When CuAu-type In0.5Ga0.5P is calculated with HSE06@PBE, the calculated bandgap is 1.75 eV. Measurements on In0.5Ga0.5P (phase not stated) find a band gap of 1.83 eV (p-type layer in tandem cell).